* amorphous SiBCN network in which 8% of the atoms are hydrogen (simulation cell Si28B24N54C8H10), reaction Si-N + H2 → Si-H + H-N of one molecule with one Si-N bond, lowest identified by screening such bonds: rev-vdW-DF2 on r²SCAN+rVV10 geometries (remark: barely checked against measurements; the glass is a bond-switching model; this glass's gap and easiest reactions may be those of defects; probably about 0.2 eV too low, to judge by coupled cluster on molecules; the molecule may have easier ways to react) transition-state energy (relative to the free gas and the empty glass) 0.96 eV
* Ru(0001) with adsorbed XeF2 and no other surface species or termination layer, coverage 0.99 per nm², reacted: split into Xe (on Ru) and 2 × F (on Ru), 2 Xe-F bonds opened: rev-vdW-DF2 shortest bond from adsorbate Xe to surface Ru 2.95 Å
* beta-Ga2O3 (C2/m), pair made of Ga-site Li and O-site N (Li_Ga–N_O), most stable configuration of each charge state: r2SCAN (remark: the supercell may bias an open shell's anisotropy; not checked against measurements) lowest principal value of the elastic dipole (positive if it expands the crystal) (charge +2, Fermi level at the valence band top) -1.8 eV, middle principal value of the elastic dipole (positive if it expands the crystal) (charge +2, Fermi level at the valence band top) 1.9 eV, highest principal value of the elastic dipole (positive if it expands the crystal) (charge +2, Fermi level at the valence band top) 10.9 eV
* polar orthorhombic (Pca21) HfO2, (011) thin film under -3% biaxial strain: r²SCAN+rVV10 mean Bader charge of Hf 2.72 e, mean Bader charge of O -1.36 e
* gas-phase DEA reaction e⁻ + RhCl → Rh + Cl⁻: CCSD(T)//ωB97X-D3(BJ) (remark: not checked against measurements; a ground state's spin is unsure; an atom's spin-orbit lowering may be too small) thermochemical threshold energy at 0 K -0.06 eV
* gas-phase dissociative electron attachment e⁻ + PMe2(NHtBu) → PMe(NHtBu)⁻ + CH3: B2GP-PLYP-D3(BJ)//ωB97X-D3(BJ) (remark: not checked against measurements) thermochemical threshold energy at 0 K 2.45 eV
* OSG network (SiCOH) of composition Si22C22O33H66 with as many CH3 groups as silicon atoms, reaction Si-O + H2 → Si-H + H-O of one molecule with one Si-O bond, for a single site chosen for its low-energy product, bond length 1.63 Å, the Si under attack bound to 3 O and 1 C and the departing O to 2 Si at 135° to that bond: PBE0-D3(BJ) on r²SCAN+rVV10 geometries (remark: the same calculation in r2SCAN+rVV10 missed its lab check on reaction energies; the glass is a bond-switching model) reaction energy (from the free gas and the empty glass, negative if favourable) 0.71 eV
* hydroxylated monoclinic ZrO2(-111), with 4.5 bridging OH per nm², reaction O-H* + InMe3 → O-InMe2* + CH4 (first ligand exchange), cell area 1.33 nm²: RPBE//r²SCAN+rVV10 (remark: not checked against measurements) reaction energy (from the separated reactants to the separated products) -1.27 eV, reaction energy (from the separated reactants to the adsorbed products, before desorption) -1.17 eV, desorption energy of the gaseous product -0.10 eV
* gas-phase reaction SiH3CH2CHCH2 → CH3CHCH2 + SiH2: r²SCAN-D4//PBE0-D3(BJ) (remark: the same calculation in ωB97M-V missed its lab check on main-group barriers) activation enthalpy at 298 K (one step) 260.3 kJ/mol
* gaseous B(SiH3)Cl2: PBE0-D3(BJ) B-Si distance (centre to ligand) 2.019 Å, B-Cl distance (centre to ligand) 1.744 Å, intrinsic atomic orbital charge on the central B -0.05 e, Bader charge on the central B 0.80 e
* wurtzite Ga0.75Sc0.25N with 25% Al on the cation sublattice, stress-free, one Ga24Sc12Al12N48 SQS, homogeneous ferroelectric reversal along the path through the layered-hexagonal nonpolar reference: r²SCAN+rVV10 volume per cation site (at the transition state) 22.41 Å³, c/a ratio (at the transition state) 1.306, theoretical band gap (at the transition state) 2.4 eV
* rutile PtO2 (P42/mnm), r2SCAN structure: PBEsol (remark: it has a gap, or nearly one, in some functional, so may be no metal; the lattice has imaginary phonons at 295 K in one or more functionals) product ρλ of resistivity and mean free path (constant mean free path, along a) 18.1 ×10⁻¹⁶ Ω m², product ρλ of resistivity and mean free path (constant mean free path, along c) 14.5 ×10⁻¹⁶ Ω m², product ρλ of resistivity and mean free path (constant mean free path, from the conductivity's mean over directions) 16.7 ×10⁻¹⁶ Ω m²